DFT results

compound  system  functional  remark  result
amorphous SiO2 with an OH coverage of 4.1 nm⁻²  etch step (*O)2Si(OH)2 + HF(g) + HF(g) → (*O)SiF(OH)2 + *OH + HF(g) (HF breaking the Si-O back bond, with a second HF as the proton's relay), Si site, starting Si-O bonds (Å): 1.60, 1.63, 1.64, 1.64, cell 1.45 nm²  RPBE//r2SCAN+rVV10  not checked against measurements; a better way to the gas may need less; one patch of a glass that a learned potential made; one site of one small amorphous model; the surface is metastable, as it has a lower form  desorption energy of the gaseous reaction product -0.07 eV
Cl:Si(001)-2×1  reaction P(SiH3)3(g) + Cl* → P(SiH3)2* + SiH3Cl(g) (exchange with a surface group; the two bonds swap partners) at a surface Si atom, 2.36 nm² supercell  HSE06-D3(BJ)//r2SCAN+rVV10  not checked against measurements; includes a rearrangement after desorption  ΔE for desorption of the volatile product -0.20 eV
bare GaAs(110)  etch step *Ga + *AsH2 + HCl(g) → *Ga-Cl + AsH3(g) (HCl turning AsH2 into AsH3; once the site has reacted with 2 HCl), 1.35 nm² cell  rev-vdW-DF2//r2SCAN+rVV10  not checked against measurements; a better way to the gas may need less  energy required to desorb the volatile reaction product 0.65 eV
hydroxylated monoclinic HfO2(-111), with 2.3 terminal OH and 2.3 bridging OH per nm²  reaction O-H* + SiH(NMe2)3 → O-SiH(NMe2)2* + HNMe2 (first ligand exchange), 1.31 nm² cell  HSE06-D3(BJ)//r2SCAN+rVV10  not checked against measurements; includes a rearrangement after desorption; other bonds change too; the by-product is still bonded  ΔE for desorption of the volatile product -0.17 eV